Simulation summary

Within r2SCAN+rVV10, YPd5Ga intermetallic in P4/mmm is found to have a density of states within about 0.2 eV of the Fermi energy of 0.316 states/eV per atom. beta-W-type InNb3 was studied in HISS (remark: doubtful: differences from other cells or methods may come from unequal k-meshes, smearings or other settings), where its density of states within about 0.2 eV of the Fermi energy equals 1.191 states/eV per atom. Within DFT-PBEsol, Sr4NiAu in P4/mmm is found to have a density of states within about 0.2 eV of the Fermi energy of 0.635 states/eV per atom, a C11 of 36.88 GPa, a C12 of 32.13 GPa, a C13 of 8.91 GPa, a C33 of 61.82 GPa and a C44 of -0.02 GPa. Within DFT-r2SCAN, Ir2RhZn intermetallic in Pmm2 is found to have a density of states within about 0.2 eV of the Fermi energy of 0.836 states/eV per atom, an average Fermi velocity of 3.552 10⁵ m/s, a Drude ħω_p (rms average over x, y and z) of 5.167 eV and a (ρλ)_avg over directions of 8.579 10⁻¹⁶ Ω m². Within DFT-HSE06, Zn4Cu in I4/mmm (on the lattice of Pt4Cu) is found to have a density of states within about 0.2 eV of the Fermi energy of 0.262 states/eV per atom. Ni2CuIn intermetallic in Fm-3m was studied in DFT-PBEsol, where its density of states within about 0.2 eV of the Fermi energy equals 0.596 states/eV per atom, its average Fermi velocity equals 5.062 10⁵ m/s, its Drude ħω_p (rms average over x, y and z) equals 6.139 eV, its (ρλ)_avg over directions equals 7.479 10⁻¹⁶ Ω m² and its ΔE (vs. I4/mmm phase) equals 23.59 meV atom⁻¹. Within DFT-PBEsol, RhPtAl2 intermetallic in Cmmm is found to have a density of states within about 0.2 eV of the Fermi energy of 0.329 states/eV per atom, an average Fermi velocity of 7.027 10⁵ m/s, a G_Hill of 67.79 GPa, an E_Hill of 183.4 GPa, a Drude ħω_p (rms average over x, y and z) of 6.382 eV and a (ρλ)_avg over directions of 10.83 10⁻¹⁶ Ω m². SnSe2 in I4/mmm was studied in TM (remark: doubtful), where its density of states within about 0.2 eV of the Fermi energy equals 0.673 states/eV per atom.